[HSE06] Al2Si2O7 [C2/c]: κL along the highest-κL direction (HSE06, 300 K) = 23.59 W/mK
[r2SCAN] BiInSr [P4/nmm]: magnetic moment per atom = 0.00 μ_B/atom
[r²SCANh, of the electrons alone, at long wavelengths] In2BP3O12 [P63/m]: Δn = 0.014, RI = 1.628
[Boltzmann equation in r²SCAN+rVV10] NaMn3I8 [R-3m]: wave-like tunneling fraction of the lattice thermal conductivity at 300 K from r2SCAN with van der Waals corrections = 14.37 %, average frequency-normalised phonon broadening at 300 K from r2SCAN including dispersion interactions = 5.7 %
[r²SCAN+rVV10] Sb5Se8 [F-43m]: formation energy per atom = -0.18 eV/atom
[r2SCAN] ordered Y5Ge1.5Si1.5 (0001) surface [P-62m]: surface energy = 1.19 J/m²
[r2SCAN] InAg2Y6 [Immm]: coherence length ξ of the defect-free superconductor = 214 nm, intrinsic London penetration depth calculated with r²SCAN = 160 nm, λ⟨ω²⟩ (r2SCAN) = 63 meV², Allen-Dynes logarithmic average frequency ωln calculated with the r2SCAN functional = 8.9 meV
[r2SCAN] Ta3Mg5N8 [R-3m]: modulus of rigidity (G) = 157 GPa, Young's modulus E = 378 GPa
[self-consistent phonons (a learned potential corrected by r²SCAN, on DFT's structure as the potential relaxed it when warm)] InZnAgTe3 [Cm], temperature: 300: lowest static phonon frequency in the supercell at 300 K (SCPH, r2SCAN-corrected potential) = 22 cm^-1, static frequency of the softest cell-doubling mode at 300 K (SCPH, r2SCAN-corrected potential) = 25 cm^-1, static SCPH frequency of the lowest zone-center optical mode at 300 K using an r2SCAN-corrected MLIP = 31 cm^-1, static frequency of the lowest zone-center optical phonon, if polar, at 300 K (SCPH, r2SCAN-corrected potential) = 31 cm^-1, degree of anharmonicity at 300 K with zero-point vibrations included (SCPH, ML potential corrected to r2SCAN) = 0.28, volume at 300 K from SCPH with an r2SCAN-corrected machine-learned potential = 32.45 Å³ per atom
[r2SCAN] Al8Si [I4/mmm]: ρph(300 K) along the best-conducting direction (r2SCAN, SOC-corrected where applicable) = 4.33 uOhm cm
[r2SCAN] Zr6OsSb2 [P-62m]: incompressibility = 124 GPa
[r²SCAN, from the Fermi surface] Sc2Rh3Zn [P-3m1]: mean plasma energy ħω_p = 4.63 eV
[r²SCAN+rVV10] Cu2BaGeSe4 [P3121]: formation energy per atom = -0.84 eV/atom
[r²SCAN+rVV10] GaAs: aa component of the lattice thermal conductivity tensor at 300 K (BTE with r2SCAN force constants) = 45.97 W/mK, lattice thermal conductivity along the b axis at 300 K (BTE, r2SCAN) = 45.97 W/mK, c-axis κ_lat at 300 K from first-principles Boltzmann transport (r²SCAN) = 45.97 W/mK, phonon mean free path at 50% cumulative lattice thermal conductivity at 300 K (BTE, r2SCAN) = 214.7 nm, direction-averaged phonon thermal conductivity of the isotopically pure crystal at 300 K from the Boltzmann transport equation with r2SCAN = 46.99 W/mK, four-phonon contribution to the total scattering rate of heat-carrying phonons at 300 K (BTE, r2SCAN) = 10.3 % [experiment: thermal conductivity 46 W/(m K) (high resistivity), thermal conductivity 46 W/(m K) (typical value)]
[r2SCAN] Sc2GeO5 [Amm2]: hydrostatic piezoelectric coefficient dh = 2.1 pC/N, lowest eigenvalue of the piezoelectric strain tensor d_3jk (field along polar axis 3) = -0.81 pC/N, maximum shear piezoelectric coefficient = 31.5 pC/N, maximum thickness-shear electromechanical coupling coefficient k² = 17.3 %
[r2SCAN] NaFe2Si2 [I4/mmm]: formation energy per atom = -0.02 eV/atom